Simulation summary

Hf5Rh6Sc in Cmmm by r2SCAN meta-GGA → PDOS(EF) of scandium 3d orbitals per eV per atom of Sc 0.60, PDOS(EF) of hafnium 5d orbitals per eV per atom of Hf 0.76, PDOS(EF) of rhodium 4d orbitals per eV per atom of Rh 0.69
NiP2Y in I-4m2 by r2SCAN meta-GGA → PDOS(EF) of yttrium 4d orbitals per eV per atom of Y 0.33, PDOS(EF) of nickel 3d orbitals per eV per atom of Ni 0.34, PDOS(EF) of phosphorus 3p orbitals per eV per atom of P 0.23